First-principles data

r²SCAN predicts that Ba$_2$ZnO$_2$Cl$_2$ in #64 has a B$_0$ of 48 GPa.